With r2SCAN+D3(BJ), we obtain for HfZr2STe5 (space group Cm) (+1% biaxial strain in the (001) plane) a lattice constant a of 15.17 angstrom, a unit-cell parameter b of 3.949 angstrom, a cell parameter along the c axis of 9.524 angstrom, a ρ of 6.312 g/cm3, a nearest-neighbor distance averaged over all atoms of 2.771 angstrom and a minimum first-shell distance around Te of 2.865 angstrom. With rVV10, we obtain for Ge4SnS4Te (space group No. 160) (remark: doubtful: it includes the strain energy of another functional's geometry) a ΔHf of -0.29 eV per atom. Calculations on ZrPt2Se4Te2 (space group No. 8) with r2SCAN+D3(BJ) yield a volume of 24.4 Å3/atom. Calculations on MgYCu2 (space group No. 194) (at 20 GPa) with hybrid DFT (HSE06) yield an electronic density of states near the Fermi level (within about 0.2 eV) of 0.519 states/eV per atom. With DFT (r2SCAN), we obtain for Ag2HgSnSTe3 (space group No. 9) a ρ of 6.267 g/cm3, a nearest-neighbor distance averaged over all atoms of 2.626 angstrom, a lattice constant a of 12.49 angstrom, a unit-cell parameter b of 9.028 angstrom, a cell parameter along the c axis of 8.927 angstrom and a conventional-cell β of 90.98 degrees. Calculations on B4NP2As (space group No. 25) (at 2 GPa) with GFN1-xTB (tight binding) (remark: doubtful: it relaxed to a cell whose proportions differ from the given one's by over 8%) yield a calculated energy band gap of 0.00 eV. With DFT (r2SCAN), we obtain for EuAu3Ga (space group No. 107) a total magnetic moment per atom of 1.40 μ_B/atom. With MACE-MPA-0 (machine-learned potential), we obtain for ordered ZnSe0.125Te0.875 (space group No. 25) a minimum optical phonon frequency ω_min at the Γ point (imaginary modes negative) of 40.83 cm^-1.